WC gives tetragonal NbW3Mo2 (1 0 1) [P4/mmm] (slab thickness = 12.0 Å) (remark: doubtful: it includes the strain energy of another functional's geometry) a surface energy of 3.8 J/m2.
DD-r2SCANH gives a cadmium dopant on a mercury site (site 2 of 2) in trigonal Hg2Zn4S3Se3 [P3m1] (1 of 8 replaced) a calculated widest gap near the Fermi level of 1.844 eV and a calculated gap between filled and empty levels of 1.844 eV.
r2SCAN+D3(BJ)-ATM gives Hf substituting for Mg in Mg2SiO4 [Fd-3m] (1 in 8) a substitution energy of 3.4 eV.
r2SCAN meta-GGA predicts that orthorhombic Sr2Ca2SO3 [Imm2] (remark: doubtful: the cell and its end members may not have kept one structure) has an energy of mixing from SrCaO2 and SrCaS2 in the I41/amd structure of 175.5 meV/atom.
r2SCAN meta-GGA predicts that Ba2MgPtO6 [Fm-3m] has a density of states within about 0.4 eV of the Fermi level of 0.644 states/eV per atom.
SevenNet-0 (machine-learned potential) gives a neutral La vacancy (next to 8 La and 4 Mg) in MgLa2Y [P4mm] (32-atom cell, from the pure elements) a formation energy of 0.8 eV.
DFT (PBEsol) gives a (101) thin film of Co3Ni2Al5 (roughly 11 Å in thickness, a {510} face of the cubic parent, outermost aluminum substituted with copper) a work function of 4.5 eV.
PET-OMat-S+D3(BJ) (machine-learned potential) gives an antimony dopant on a hafnium site (4-fold site) in monoclinic HfZrS3Te [P2/m] (1 of 4 replaced) a substitution energy of 3.9 eV.